DFT results

## clean Ru(0001), reaction MoO2Cl2 → MoOCl2* + O* at a full inhibitor layer of acetic acid (bound by AcOH → C2H3O2* + ½ H2; 7.6 per nm²), less one molecule per cell,, A = 1.57 nm² per cell
rev-vdW-DF2//r2SCAN+rVV10 results
remark: not checked against measurements
energy change of reaction from isolated reactants to adsorbed products: 0.00 eV

## bare Mo(110), reaction Cu(acac)2 → Cu(acac)* + acac* (dissociative adsorption), 1.12 nm² cell
RPBE//r2SCAN+rVV10 results
remark: not checked against measurements
reaction energy from separated reactants to product: -1.88 eV